Calculated properties

r2SCAN predicts that migration of the sodium interstitial in monoclinic ZrO2 (path: the lowest for long-range travel within one plane, charge +1) (remark: not checked against measurements) has a diffusion barrier of 2.47 eV.
RPBE on r²SCAN geometries predicts that vacancy-mediated migration of tungsten in TiSi2 (space group Fddd) (replacing titanium, with a titanium-site vacancy as its partner, axes labelled in order of increasing length a, b, c) (remark: not checked against measurements; activation energies built on it missed their lab check) has a migration barrier in all three dimensions of 5.18 eV and an E_saddle,max (solute hops) − E_min (solute–vacancy pair) of 5.18 eV.
PBEsol gives migration of the sulfur interstitial in monoclinic HfO2 (space group P21/c) (path: the lowest for long-range travel within one plane, charge +2) (remark: not checked against measurements) a diffusion barrier of 2.62 eV.
PBEsol predicts that aluminum-on-palladium-site plus palladium monovacancy pair in PdAl (space group P213) (remark: the same calculation in r2SCAN missed its lab check on diffusion in compounds) has a diffusion barrier of 2.16 eV and a diffusion activation energy Q, E_f + E_m, stoichiometric composition at 300 °C of 5.31 eV.
r2SCAN gives migration of the chlorine interstitial in c-Si (path: the lowest for long-range travel, charge +1) a diffusion barrier of 1.85 eV.
r2SCAN predicts that interstitial Al in Al5Mo (space group R-3c) (remark: this method missed its lab check on diffusion in compounds; a lower path may exist) has a migration energy E_m (∥ c) of 0.52 eV and an activation energy for diffusion along c (formation + migration), stoichiometric crystal at 300 °C of 5.16 eV.
PBEsol on r²SCAN geometries predicts that vacancy-mediated migration of lithium in NiSi (space group Pnma) (Si sublattice, paired with V_Si, lattice parameters b < a < c) (remark: not checked against measurements; activation energies built on it missed their lab check) has a migration energy along [010] of 1.15 eV, an upper bound on the barrier to 3D long-range migration, E_m of 1.63 eV and an E_saddle,max (solute hops) − E_min (solute–vacancy pair) of 0.39 eV.
r2SCAN predicts that vacancy-assisted diffusion of substitutional germanium on gold sites in face-centered cubic Au (path: the lowest for long-range travel) has a diffusion barrier of 0.35 eV.